Simulation summary

[r2SCAN+rVV10] FeNb2S4 in P-3m1: net moment = 0.00 μB per atom
[DFT-r2SCAN] LaYMg in C2/m: net moment = 0.13 μB per atom
[DFT-r2SCAN] PbCrTeO6 in C2: net moment = 0.00 μB per atom
[DFT-r2SCAN] CdCrPa2O8 in I-4: net moment = 0.17 μB per atom